Calculated properties

CaZrGe2O7 in No. 5 by r²SCAN → magnetization M 0.00 μB per atom
CuPd5S8 in F-43m, (110) surface by r²SCAN → surface energy σ 0.69 J/m²
CaAuBi in F-43m by r²SCAN → bulk modulus K 58 GPa
CaHf2Ir3 in No. 164 by r²SCAN → magnetization M 0.00 μB per atom